Computed values

Q: What does r2SCAN+rVV10 give for MnGeSe4 in P2/m?
A: The energy of formation is -0.44 eV per atom.